Computed values

Calculations on Li2Ba2SbBi (P-6m2, no. 187) with HSE yield a calculated band gap of 1.20 eV.

With MACE-MPA-0 (machine-learned potential), we obtain for SrSn2NiF8 (P2/m, no. 10) a lowest optical phonon at the zone centre (negative if imaginary) of -126.3 cm⁻¹.

Calculations on Hf2TiGeO8 (Cmmm) with r2SCAN+rVV10 (remark: doubtful: it includes the strain energy of another functional's geometry) yield a formation energy of -3.24 eV/atom.

Calculations on TaPt4Al5 (P4/mmm, no. 123) with GGA-PBEsol yield a volume of 14.7 Å³/atom.

Calculations on TiHf2VO8 (C222, no. 21) (biaxially strained by +2% in the (100) plane) with DFT-LDA yield a magnetic moment of 0.08 μB/atom.

Calculations on LuVPO (Pmma, no. 51) with HSE yield a calculated band gap of 1.20 eV.

With r²SCAN, we obtain for Pt7Ni4 (P-1, no. 2) a magnetic moment of 0.55 μB/atom.

With optB88-vdW, we obtain for C19H14F6N2 (P-1) (at 0.5 GPa) a calculated band gap of 1.75 eV.

With HSE, we obtain for Zr2CoPtCu2Sn2 (P-4m2) a lowest optical phonon at the zone centre (negative if imaginary) of 38.03 cm⁻¹.

With DFT-LDA, we obtain for Ba2GeTe3 (P-3m1, no. 164) an electron effective mass of 0.24 m_e.

With HSE, we obtain for Ag2ZnSnS4 (I-42m) (at 1.5 GPa) a change in volume of -2.402 %.

With HISS, we obtain for Zr2W2N3 (C2/m, no. 12) (+1.6% [100] uniaxial strain, lateral dimensions fixed) a density of states within about 0.2 eV of the Fermi level of 0.172 states/eV per atom, an energy relative to the unstrained cell of 4.526 meV/atom and a uniaxial stress, positive in tension of 7.353 GPa.